{"formula": "MnPt7", "sg": "I4/mmm", "xc": "PET-OMat-S (machine-learned potential)", "bulk modulus B_0 [GPa]": 193}
{"formula": "KInMo2O8", "sg": "P-3m1", "case": "using the RbInMo2O8 cell parameters", "xc": "PBEsol", "calculated minimum vertical band gap [eV]": 4.104}
{"formula": "c-titanium disulfide", "case": "-2.4% uniaxial deformation along [001], cell otherwise fixed", "xc": "PET-MAD-S 1.6 (machine-learned potential)", "total energy per atom referenced to zero strain [meV/atom]": 3.306, "uniaxial stress σ (positive in tension) [GPa]": -2.250}
{"formula": "La6SiC2I6", "sg": "C2/m", "case": "on the lattice of Y6SiC2I6", "xc": "r²SCAN+D3(BJ)", "mean nearest-neighbor separation [Å]": 2.874, "average distance from the La site to its 7 nearest neighbors [Å]": 3.073}